formula & method & remark & closest Zr-Zr approach [Å] \\
\hline
(21-31) boundary between twin-related grains of close-packed hexagonal Zr & r²SCAN & may depend on the cell's size & 2.76 \\